Simulation summary

compound	symmetry	method	result
ZrTi2PtN	P4/mmm	r²SCAN	bare intraband plasma frequency ħω_p 3.61 eV; lowest bulk plasmon energy 13.49 eV; solar absorptance of an opaque sample 46 %; daylight transmittance of a 10 nm film 27 %; spectral width of the indefinite-permittivity range 0.00 eV; ⟨ε_2^inter⟩ (800–2500 nm) 31
KBaAu3H6	R3	r²SCAN	energy separation between the two highest valence bands 0.00 eV